DFT results

tungsten (W) (Im-3m, No. 229), vacancy-mediated osmium diffusion, substitutional on the W site, paired with V_W | r2SCAN | Bader charge of Os (in the lowest state) -1.08 e | magnetic moment of Os (in the lowest state) 0 μB | relaxation volume (in the lowest state) -7.0 Å³ | shortest Os-W distance (in the lowest state) 2.70 Å